Calculations on Ni2HfTe3 (001) in #12 (7.1 Å thick layer) with r2SCAN meta-GGA yield a mean distance to the nearest neighbour of 2.464 Å, a distance between the film's outermost nuclei of 5.227 Å and a shortest distance between two atoms of 2.431 Å. Calculations on a (100)-oriented slab of AuTi (thickness ≈ 14 Å) with HSE06 hybrid DFT yield a density of states within about 0.2 eV of the Fermi level of 0.442 states/eV per atom, a spin polarisation near the Fermi level of 6.97 % and a largest spin moment on one atom of 1.227 μB. With rev-vdW-DF2, we obtain for Co5Fe (110) in #123 (6.9 Å thick layer) a density of states within about 0.2 eV of the Fermi level of 1.249 states/eV per atom, a spin polarisation near the Fermi level of -69.99 % and a largest spin moment on one atom of 2.829 μB. With MACE-MPA-0 (machine-learned potential), we obtain for Cu2Pd5NiMn4 in #139 a shear modulus (Hill average) of 35.04 GPa, a Young's modulus (Hill average) of 97.32 GPa, a highest zone-centre vibration of the computed cell of 222.9 cm⁻¹, a Poisson's ratio (Hill average) of 0.389, a longitudinal speed of sound in a polycrystal of 4.614 km/s and a transverse speed of sound in a polycrystal of 1.970 km/s. With PBEsol+D3, we obtain for Al2GeTe in #122 a hole mass (harmonic mean over directions) of 0.193 m_e. Calculations on Al2Mo3Ti3 (10-10) in #155 (8.1 Å thick layer) with HSE06 hybrid DFT yield a work function of 3.9 eV. Calculations on Al4GaCu7 in #2 with DFT (PBEsol) yield a density of states within about 0.4 eV of the Fermi level of 0.225 states/eV per atom. With MS-B86bl, we obtain for a Cl atom occupying a S lattice site in Cs4SSe in #166 (site fraction 1/4) (remark: doubtful: the moment doesn't fit the electron count, so bands are partly filled on this k-mesh) a net spin moment of the cell of 0.748 μB and a largest spin moment on one atom of 0.005 μB. Calculations on BaHOBr (010) in #62 (6.5 Å thick layer) with DFT-LDA (remark: doubtful: it includes the strain energy of another functional's geometry) yield a surface energy of 0.5 J/m2. With SCAN+rVV10, we obtain for In3ZnBa (100) in #107 (7.1 Å thick layer) (remark: doubtful) a density of states within about 0.2 eV of the Fermi level of 0.647 states/eV per atom. Calculations on Al2Mg2Se5 in #164 with GW (G₀W₀@PBEsol) yield a calculated band gap of 2.5 eV. With HSE06 hybrid DFT, we obtain for InPdSr (001) in #62 (12.7 Å thick layer) a density of states within about 0.2 eV of the Fermi level of 0.507 states/eV per atom. With r2SCAN meta-GGA, we obtain for a Co atom occupying a Pd lattice site in PdSrAs in #194 (site fraction 1/8) a lattice constant a of 4.276 Å, a lattice constant c of 8.910 Å, a mean distance from the doped site to its 3 nearest neighbours of 2.322 Å and a change in volume per atom of -0.942 %. With r2SCAN+rVV10, we obtain for a Pb atom occupying a Ca lattice site in CaC2N2S2 in #2 (site fraction 1/6) a calculated widest gap near the Fermi level of 3.470 eV and a calculated gap between filled and empty levels of 3.470 eV. Calculations on a neutral Mg-on-Ga antisite defect (3-fold site) in Ga9La3Mg2 in #12 (28-atom simulation cell) with r2SCAN meta-GGA yield a mean outward shift of the defect site's first shell of neighbours of 0.083 Å and a largest shift of a host atom of 0.302 Å. Calculations on Ta2CN in #36 with HSE06 hybrid DFT yield a density of states within about 0.4 eV of the Fermi level of 0.426 states/eV per atom.